Computed values

1. Au (space group Fm-3m), free-standing 1.19 nm thick (111) film, 5 atomic layers, with 6.8 N atoms/nm² adsorbed in an ordered layer on the top face: PBEsol on rescaled r2SCAN geometries (remark: not checked against measurements) adsorption energy per N atom relative to ½ N2 (negative = bound, no ZPE) 2.48 eV